DFT results

Calculations on Fe incorporated on the Zr sublattice in monoclinic O2Zr (charge +1, spin 5/2, about C1 symmetry, nucleus: O with 1 Fe at 2.07 Å and 3 Zr at 2.11 to 2.24 Å, 2.07 Å from the atom with the most spin) with r2SCAN on HSE06 geometries yield a nuclear quadrupole coupling constant of ¹⁷O of -1.89 MHz and a net unpaired spin inside the atomic Voronoi polyhedron of 0.122 electrons. With PBEsol on r2SCAN+rVV10 geometries, we obtain for a freestanding (101)-oriented tetragonal Hf0.5Zr0.5O2 (P42/nmc) thin film with a thickness of 5 cation layers (indexed on a 3.6 × 3.6 × 5.2 Å cell, Hf and Zr in alternate planes, with 3 H2O taken up on each face per 45 Å² cell) (remark: not checked against measurements; it may have no barrier to the lower form; only metastable) a relative energy ΔE taking the bulk m-phase (P21/c) and isolated H2O at 0 K as zero of 89.2 meV per cation. With r2SCAN+rVV10 on r2SCAN geometries, we obtain for one impact of a neutral 6.8 eV Xe atom on Pt(111) without adsorbates (incident at 45° from the normal, on a line that passes 1.40 Å from Pt at the top and 1.12 Å from Pt at the top, slab at 0 K, at the moment of the greatest force on the projectile) (remark: not checked against measurements; one trajectory, not a mean) a P.E. w.r.t. the resting slab and a non-interacting projectile of 2.39 eV. Calculations on an O atom (bonded to 1 Ga and 2 Zn; 3.42 Å from the defect) at interstitial H (charge -1; as H on metal; nearest metals Zn at 1.7 Å, Ga at 1.7 Å, Zn at 2.7 Å, Ga at 3.2 Å and Ga at 3.2 Å) in InGaZnO4 with an amorphous structure with HSE06 on r2SCAN geometries (remark: such values missed their lab check; a learned potential made the glass; usually not the lowest form at this charge) yield a ¹⁷O quadrupole coupling C_Q (eQV_zz/h) of 5.58 MHz.